Computed values

Within r2SCAN+rVV10, a shorted metal-ferroelectric-metal structure of Pca2_1 Hf0.5Zr0.5O2(111) with Ru(0001) as top and bottom electrodes (6 cation planes thick, ordered alloy, hcp Ru strained to fit the film, abrupt single-domain model, polarization counted from cubic fluorite, with Sn in place of all the outermost cations at its top interface, polarized away from the top interface, at the interface that the polarization points toward) (remark: not checked against measurements; the film became distorted at an interface) is found to have a distance between the film's outermost cation plane and the first electrode plane of 2.84 Å, an intralayer buckling of the electrode's 1st layer of 0.16 Å, a total Bader charge in the interface-side half of the electrode slab of -0.52 e/nm², a mean Bader charge on the outermost oxygen atoms of the film of -1.27 e and a maximum protrusion of film oxygen beyond the film's outermost cations of 0.82 Å.